| formula | space group | case | method | remark | result |
|---|---|---|---|---|---|
| Ga₂Al₃Sb₅ (100) surface | #5 | 19.4 Å film | PBE | - | electron affinity (EA) 4.0 eV |
| In₇AlP₂As₆ | #6 | - | PBE | - | unit-cell parameter a 8.603 angstrom; lattice constant b 4.290 angstrom; c 12.13 angstrom; cell angle beta (conventional cell) 90.00 deg |
| TiNiSi₂ | #25 | zinc substituting for silicon (Zn_Si) (site 1 of 2), 1 in 16 | r2SCAN | - | substitution energy -0.1 eV |
| NiSi2 | Fm-3m | (111) surface, 12.6 Å film | PBE | - | mean NN distance 2.341 angstrom; distance between the top and bottom atomic planes of the slab 10.80 angstrom; separation of the closest pair of atoms 2.324 angstrom |
| Ru₂Pt (001) surface | #71 | 12.4 Å film | r2SCAN+D3(BJ)-ATM | - | density of states within about 0.2 eV of the Fermi energy 1.403 states/eV per atom |
| Ta₂NbP₃ (010) surface | #38 | 8.2 Å film | PBEsol | doubtful: the cell's symmetry or starting geometry may have kept it from a lower structure | surface formation energy 2.8 J m-2 |
| Ti₄CN | #119 | oxygen substituting for nitrogen (O_N), 1 in 5 | AM05 | doubtful: it includes the strain energy of another functional's geometry | substitution energy -1.5 eV |
| SbVC₂ | #160 | atomically thin sheet, 2 layers | PBE+D3(BJ) | - | calculated energy band gap 0.2 eV |